Calculated properties

With PET-OMat-S (machine-learned potential), we obtain for hafnium titanium niobium nitride (HfTiNbN<sub>3</sub>) [No. 107] a lowest zone-center optical phonon frequency (negative if imaginary) of 121.9 cm⁻¹. Calculations on Al<sub>3</sub>NAs<sub>2</sub> [No. 119] with PW91 yield a theoretical E<sub>gap</sub> of 0.2 eV.